- B₄NP₂Sb (space group P3m1, No. 156): DFT-r2SCAN volume 12 Å³/atom
- HfAgGa2 (space group P4/mmm): DFT-r2SCAN density of states within about 0.2 eV of the Fermi level 0.297 states/eV per atom, mean Fermi velocity 7.668 10⁵ m/s
- V4Ni (space group Fmmm): r²SCAN+rVV10 density of states within about 0.4 eV of the Fermi level 1.233 states/eV per atom
- MgSnO₃ (magnesium tin oxide) (space group P2₁/m, No. 11), ε_[010] = -0.8%, uniaxial: DFT-HSE06 calculated band gap 4.2 eV; vs expt.: MgSnO3 (phase not stated): optical gap = 3.38 eV (film, direct allowed, spray-deposited from 1:1 Mg:Sn solution, annealed at 500 C, Tauc plot)
- Ba₂Sr₃CaO₆ (barium strontium calcium oxide) (space group C2/m, No. 12): DFT-HSE06 calculated band gap 3.8 eV
- Fe-Pd-Pt compound FePd₂Pt (space group P4/mmm, No. 123): DFT-HSE06 density of states within about 0.4 eV of the Fermi level 0.399 states/eV per atom, spin polarisation near the Fermi level -39.52 %, largest spin moment on one atom 3.830 μB, energy of mixing from FePt3 and FePd3 in the Pm-3m structure -1.894 meV/atom
- ordered SrS₀.₅Te₀.₅ (space group P4/mmm, No. 123): DFT-r2SCAN lowest optical phonon at the zone centre (negative if imaginary) 54.58 cm⁻¹
- Ti-Zn-Sn compound TiZn₂Sn (space group P4/mmm, No. 123): DFT (LDA) lowest optical phonon at the zone centre (negative if imaginary) 121.0 cm⁻¹
- InAgGeS₄ (space group I4̄, No. 82): DFT-r2SCAN mean electronic relative permittivity 5.651, long-wavelength refractive index (mean over directions) 2.377
- ScTe (scandium telluride) (space group P6₃/mmc, No. 194): DFT-HSE06 lowest optical phonon at the zone centre (negative if imaginary) 75.92 cm⁻¹
- Ta-Nb-Co-Al compound TaNbCo₄Al₆ (space group I4/mmm, No. 139), +1% biaxial strain in (100), no Poisson relaxation: DFT-PBEsol density of states within about 0.4 eV of the Fermi level 0.536 states/eV per atom, energy relative to the unstrained cell 3.205 meV/atom, mean in-plane stress, positive in tension 3.880 GPa
- Y-Pd-Al-Ga compound YPd₂AlGa₂ (space group P3̄m1, No. 164): DFT-PBEsol elastic constant C33 124.4 GPa, elastic constant C44 45.00 GPa, Drude plasma energy (mean over directions) 5.436 eV, Drude plasma energy (in the basal plane) 5.704 eV, Drude plasma energy (along c) 4.857 eV, resistivity times mean free path, ρλ (mean over directions) 11.13 10⁻¹⁶ Ω m²
- Hf-Ta-W compound HfTaW (space group Imma, No. 74): DFT-HSE06 calculated band gap 0.0 eV
- L12 Ni₃Ti (space group Pm3̄m, No. 221): SevenNet-0 (machine-learned potential) bulk modulus 202 GPa
- SrAu2Te2 (space group P-3m1): rev-vdW-DF2 bulk modulus 38 GPa
- W-Pd-Ni compound WPdNi (space group Cmcm, No. 63): DFT-HSE06 energy of formation 0.0 eV/atom